Calculated properties

1. orthorhombic MgPdAl (space group Pbcm): DFT (r2SCAN) mean Bader charge (Mg) 1.57 e, mean Bader charge (Pd) -2.83 e, mean Bader charge (Al) 1.26 e